{"compound": "SrH4O3", "space_group": "No. 26", "method": "GLLB-SC", "remark": "doubtful", "hole mass (harmonic mean over directions) [m_e]": 3.651}
{"compound": "Tl2ClBr", "space_group": "No. 123", "method": "r²SCAN+rVV10", "hole mass (harmonic mean over directions) [m_e]": 0.362}
{"compound": "NaBiS2", "space_group": "No. 166", "system": "+0.8% biaxial strain in the (0001) plane", "method": "DFT-LDA", "remark": "doubtful", "hole mass (harmonic mean over directions) [m_e]": 0.728}
{"compound": "InScO3", "space_group": "No. 155", "system": "+2.25% shear strain between [1-100] and [0001]", "method": "DFT (PBEsol)", "remark": "doubtful", "hole mass (harmonic mean over directions) [m_e]": 1.380}
{"compound": "BAlP2", "space_group": "No. 160", "method": "PBE+D3", "hole mass (harmonic mean over directions) [m_e]": 0.350}
{"compound": "Mo4Te3S5", "space_group": "No. 8", "system": "-0.5% biaxial strain in the (100) plane", "method": "GLLB-SC", "hole mass (harmonic mean over directions) [m_e]": 2.262}
{"compound": "Mo4SSe7", "space_group": "No. 156", "system": "+1.6% biaxial strain in the (0001) plane, other dimensions held", "method": "GFN1-xTB (tight binding)", "remark": "doubtful: it relaxed to a cell whose proportions differ from the given one's by over 8%", "hole mass (harmonic mean over directions) [m_e]": 1.417, "energy relative to the unstrained cell [meV/atom]": 5.004, "mean in-plane stress, positive in tension [GPa]": 2.426}
{"compound": "CaCl2", "space_group": "No. 166", "method": "PBE+D3(BJ)", "hole mass (harmonic mean over directions) [m_e]": 1.187}
{"compound": "4H-ZnS", "space_group": "No. 186", "system": "+1.5% biaxial strain in the (0001) plane", "method": "DFT (PBEsol)", "hole mass (harmonic mean over directions) [m_e]": 0.389, "energy relative to the unstrained cell [meV/atom]": 3.888, "mean in-plane stress, positive in tension [GPa]": 2.274, "observed": "unstrained ZnS (wurtzite, P63mc): hole mass 0.6 m_e"}
{"compound": "Cu2InAlTe4", "space_group": "I-4", "method": "optB88-vdW", "hole mass (harmonic mean over directions) [m_e]": 0.132}
{"compound": "Ag3PS4", "space_group": "No. 31", "system": "+3.6% biaxial strain in the (001) plane, other dimensions held", "method": "DFT-LDA", "hole mass (harmonic mean over directions) [m_e]": 0.864}
{"compound": "ScSbTe3", "space_group": "P3m1", "method": "r²SCAN+D3(BJ)", "hole mass (harmonic mean over directions) [m_e]": 0.742}
{"compound": "sulvanite Cu3VS4", "method": "r2SCAN meta-GGA", "hole mass (harmonic mean over directions) [m_e]": 0.716}
{"compound": "Rb3Sb2Cl9", "space_group": "No. 150", "system": "on the lattice of Cs3Sb2Cl9", "method": "r2SCAN meta-GGA", "hole mass (harmonic mean over directions) [m_e]": 0.791}
{"compound": "CSi13", "space_group": "R3", "method": "r2SCAN meta-GGA", "hole mass (harmonic mean over directions) [m_e]": 0.292, "shear modulus (Hill average) [GPa]": 76.99, "Young's modulus (Hill average) [GPa]": 186.1, "elastic constant C11 [GPa]": 217.3, "elastic constant C12 [GPa]": 54.75}
{"compound": "NaLaZr2O6", "space_group": "No. 123", "system": "at 12 GPa", "method": "r2SCAN meta-GGA", "remark": "doubtful", "hole mass (harmonic mean over directions) [m_e]": 1.403}